Calculated properties

formula, symmetry, case, functional, remark, result
alpha-cristobalite SiO2 (101) surface carrying 4.9 × 10¹⁴ single silanols/cm², -, "band of the Hf-O stretch of OH bonded to Hf and O (mixed with the skeletal bend at O bonded to Hf and O; one mode per cell) at the reacting site after the step O-HfCl3* + H2O2 → O-HfCl2(OOH)* + HCl (earlier: HfCl4 binds at O-H and loses Cl as HCl), 1.6 nm² cell", rev-vdW-DF2, "such values missed their lab check in r2SCAN+rVV10; the product may have lower forms; less sure, as it couples to atoms that were held", harmonic wavenumber 301 cm-1
reaction Rh(C2H4)2(Cp)* + H* → Rh(C2H4)2* + CpH* on Rh(100), -, -, harmonic transition-state theory on optB88-vdW//rev-vdW-DF2, "the same calculation in rev-vdW-DF2 missed its lab check on barriers; the path may rise further; the barrier may be far too high, as the path may not begin at the reactant's lowest pose; only an estimate, as no saddle converged", "log10 of the backward rate constant in s⁻¹ (300 °C, per site at unit coverages) -0.4"
HfO4Si, I41/amd, "palladium interstitial defect, in the lowest form on its migration path", DFT-HSE06, not checked against measurements, lowest principal value of the elastic dipole (positive if it expands the crystal) (charge 0) 12.3 eV; middle principal value of the elastic dipole (positive if it expands the crystal) (charge 0) 14.6 eV; highest principal value of the elastic dipole (positive if it expands the crystal) (charge 0) 17.9 eV
cubic O3Y2, -, "nickel atom occupying an yttrium lattice site, on the Y site with 6 O neighbours at a mean 2.28 Å, net spin 2 μB at charge -1 and 1 μB at charge -2, in a metastable form at charge -1", DFT-HSE06, "one vibration describes it poorly; the host also self-traps holes; from an extrapolated curve; such barriers missed their lab check, and real ones can be far lower", classical capture barrier from the configuration-coordinate curves (hole capture at charge -2) 2.09 eV